Task: estimate the DFT (LDA) result for Ni2YSi2 (I4/mmm).
Answer: formation energy from the elements -0.95 eV/atom

Q: What does PET-OMat-S (machine-learned potential) give for SnCdPbS3 (P3m1)?
A: The formation energy from the elements is -0.48 eV/atom.

Task: estimate the r2SCAN+rVV10 result for PtSn2Mo2S10 (P-3m1).
Answer: formation energy from the elements -0.58 eV/atom

Q: What does SCAN+rVV10 give for ZnCu2Cl4 (I-42m)?
A: The formation energy from the elements is -0.91 eV/atom.

Task: estimate the DFT-PBEsol result for Ag4Rb2KCsTe4 (I4mm).
Answer: formation energy from the elements -0.59 eV/atom

Q: What does vdW-DF3-opt1 give for SrCaAgBi (F-43m)?
A: The formation energy from the elements is -0.68 eV/atom.

Task: estimate the DFT-HSE06 result for Ga2InCu3Te6 (Cm).
Answer: formation energy from the elements -0.36 eV/atom

Task: estimate the DFT-HSE06 result for MoWC2 (P-1).
Answer: formation energy from the elements 0.35 eV/atom

Q: What does DFT (LDA) give for Lu2CS (P6_3/mmc)?
A: The formation energy from the elements is -1.42 eV/atom.

Q: What does WC give for TaAuAl (I4mm)?
A: The formation energy from the elements is -0.26 eV/atom.

Q: What does DFT-r2SCAN give for In2Al2P3Bi (Amm2)?
A: The formation energy from the elements is -0.32 eV/atom.

Task: estimate the DFT (LDA) result for Co2SiGe3 (Pn-3m).
Answer: formation energy from the elements -0.31 eV/atom

Task: estimate the DFT-PBEsol result for Ge7C (Pmm2).
Answer: formation energy from the elements 0.26 eV/atom

Task: estimate the DFT-PBEsol result for Mg3HgS2Se2 (R3m).
Answer: formation energy from the elements -1.01 eV/atom

Task: estimate the r2SCAN+SOC result for ScLuN2 (C2/m).
Answer: formation energy from the elements -2.11 eV/atom

Q: What does rVV10 give for ZrPt2S5Se (P3m1)?
A: The formation energy from the elements is -0.85 eV/atom.